formula  space group  theory  remark  MnCoSi2–MnIrSi2 mixing energy (P4/mmm endmembers as reference) [meV atom⁻¹]
Mn3Co2IrSi6  C2/m  LDA  doubtful: it includes the strain energy of another functional's geometry  12.61